Computed values

PBEsol on r2SCAN+rVV10 geometries gives a free-standing (001) slab of polar orthorhombic (Pca21) Hf$_{0.5}$Zr$_{0.5}$O$_{2}$ with 8 cation layers (polar c axis, alternating Hf and Zr planes, 2 O per 26 Å² cell on each surface replaced by 2 F apiece, surfaces labeled by the as-cut polarization) (remark: not checked against measurements) an energy of the crystal that it was cut from relative to the bulk monoclinic (P21/c) phase of 55.8 meV per cation.
r2SCAN+rVV10 gives a slab model of the tetragonal HfO$_{2}$ (112) surface (P42/nmc, free-standing, 8 cation layers) (orientation given for a 3.6 × 3.6 × 5.2 Å bulk cell, each surface carrying 3 adsorbed HCl per 36 Å²) (remark: not checked against measurements) an energy of the crystal that it was cut from relative to the bulk monoclinic (P21/c) phase of 127.8 meV per cation.
r2SCAN on r2SCAN+rVV10 geometries gives a free-standing (100) slab of polar orthorhombic (Pca21) ZrO$_{2}$ with 6 cation layers (peroxide-type oxygen adsorption on both sides, 1 O per side per 26 Å² cell, polar c-axis) (remark: not checked against measurements) an energy of the crystal that it was cut from relative to the bulk monoclinic (P21/c) phase of 50.0 meV per cation.